Simulation summary

crystal	space group	case	theory	remark	result
SnGe	P3m1	+1.5% biaxial strain in the (11-20) plane	AM05	without LO-TO splitting	highest phonon wavenumber at q = 0 (without LO–TO splitting) 244 1/cm
barium palladium nitride BaPdN	P4_2/mmc, no. 131	-	PBEsol	-	bulk modulus B 90 GPa
ZnGaAsS	R3m, no. 160	+2.25% biaxial strain in the (0001) plane, other dimensions held	r2SCAN	-	theoretical bandgap 1.31 eV
AcAg2BSe3S	P1, no. 1	-	r2SCAN	-	lowest zone-centre optic mode frequency (negative when imaginary) 37.40 1/cm
ScHf3C2S2	P3m1, no. 156	-	SevenNet-0 (machine-learned potential)	without LO-TO splitting	highest phonon wavenumber at q = 0 (without LO–TO splitting) 468 1/cm
intermetallic CaAgIn	I4/mmm, no. 139	-	r2SCAN	-	crystal density 5.551 g/cc; mean nearest-neighbor separation 2.979 Å; a 4.687 Å; cell parameter along the c axis 14.31 Å; average of the 8 shortest interatomic distances from the Ag site 3.047 Å
zirconium tantalum silicide ZrTaSi	P4/nmm, no. 129	-	PBEsol	-	lowest zone-centre optic mode frequency (negative when imaginary) 132.6 1/cm; basal-plane ρ_e-ph at 300 K 12.31 μΩ cm; phonon-induced electrical resistivity in the c direction at 300 K 35.66 μΩ cm; λ_ep 0.239; electronic MFP λ_e (T = 300 K) 10.93 nm
Mo4B2SnGe	P-6m2, no. 187	-	r2SCAN	-	average DOS within approximately ±0.2 eV of the Fermi level 0.466 states/eV per atom